DFT results

At the LDA level, V<sub>2</sub>WMoS<sub>8</sub> in Imm2 (remark: doubtful) shows a heat of formation of -1.25 eV per atom.

According to MACE-MPA-0 (machine-learned potential), TiPd<sub>3</sub>Si<sub>5</sub> in Imm2 has a heat of formation of -0.33 eV per atom.

At the GGA-PBEsol level, CsSrCaO<sub>6</sub>Br in R3 (remark: doubtful: two programs disagree under PBEsol) shows a heat of formation of -1.39 eV per atom.

According to PET-OMat-S (machine-learned potential), MnGa<sub>2</sub>Al<sub>6</sub> in P-62m (P-62m ordering, 67% unlike pairs) (remark: not the ground state) has a heat of formation of 0.01 eV per atom.

According to MACE-MPA-0 (machine-learned potential), CoPt2Ni5 in I4/mmm has a heat of formation of -0.02 eV per atom.

At the r²SCAN level, Ag9Zn in Pmmm shows a heat of formation of 0.00 eV per atom.

According to MACE-MPA-0 (machine-learned potential), Zr<sub>2</sub>NiSi<sub>3</sub> in Fmmm has a heat of formation of -0.76 eV per atom.

At the GGA-PBEsol level, Pb2MgZnS4 in Pmmm shows a heat of formation of -0.59 eV per atom.

At the RPA@r²SCAN level, B<sub>4</sub>N<sub>2</sub>PAs in Pmm2 shows a heat of formation of -0.08 eV per atom.

At the GGA-PBEsol level, Li<sub>3</sub>AgCl<sub>4</sub> in R3m shows a heat of formation of -1.49 eV per atom.

At the LDA level, RuRhP in F-43m shows a heat of formation of -0.57 eV per atom.

At the PET-OMat-S (machine-learned potential) level, MnFeCoNi in Pmmm shows a heat of formation of 0.03 eV per atom.

According to GGA-PBEsol, scheelite-type CaMoO<sub>4</sub> has a heat of formation of -2.61 eV per atom. Measurements on CaMoO4 (I41/a) find a formation enthalpy of -369.5 kcal/mol (298 K).

According to MACE-MPA-0 (machine-learned potential), Gd<sub>3</sub>Si<sub>7</sub> in Cmmm has a heat of formation of -0.37 eV per atom.

At the r²SCAN level, KRbNaHoF6 in P42/mmc (remark: doubtful: it includes the strain energy of another functional's geometry) shows a heat of formation of -3.54 eV per atom.

According to HSE, Cr<sub>6</sub>SnSi in P-3 (remark: doubtful: it includes the strain energy of another functional's geometry) has a heat of formation of 0.81 eV per atom.

At the RPA@r²SCAN level, Y<sub>2</sub>TaN<sub>3</sub>O in Immm shows a heat of formation of -1.87 eV per atom.

At the vdW-DF-C09 level, CdHg<sub>3</sub>S<sub>2</sub>Te<sub>2</sub> in R3m (remark: doubtful: it includes the strain energy of another functional's geometry) shows a heat of formation of -0.24 eV per atom.

According to LDA, Tl<sub>2</sub>HgSnS<sub>4</sub> in C2 (remark: doubtful: it includes the strain energy of another functional's geometry) has a heat of formation of -0.35 eV per atom.

According to GGA-PBEsol, Fe<sub>3</sub>Co<sub>3</sub>Ni in Fmm2 has a heat of formation of 0.04 eV per atom.

At the HSE level, VCo3Ge3Si in R3 (remark: doubtful: it includes the strain energy of another functional's geometry) shows a heat of formation of 0.02 eV per atom.

At the MACE-MPA-0 (machine-learned potential) level, Pt<sub>2</sub>NiAg<sub>3</sub> in C2/m shows a heat of formation of 0.05 eV per atom.

According to r²SCAN, Ba<sub>2</sub>Sc<sub>2</sub>O<sub>5</sub> in C2/m has a heat of formation of -3.41 eV per atom.

According to BEEF-vdW, Sr2Mn4GaSi3 in Amm2 (remark: doubtful: it includes the strain energy of another functional's geometry) has a heat of formation of -0.25 eV per atom.